First-principles data

Calculations on migration of the vanadium interstitial in Ta2AlC (No. 194) with optB86b-vdW on r²SCAN geometries yield a μ(V) at the transition state of 0 Bohr magnetons.
Calculations on a substitutional vanadium impurity at the Nb site in Nb4N3 (No. 139) (lowest-energy inequivalent site) with PBEsol on r²SCAN geometries yield a V site moment, m(V) of 0 Bohr magnetons.
Calculations on V on Ti's site in Ti2N (P42/mnm) with DFT (r2SCAN) yield a V site moment, m(V) of 0 Bohr magnetons, a relaxation volume of -2.9 Å³ and a shortest vanadium-nitrogen distance of 2.03 Å.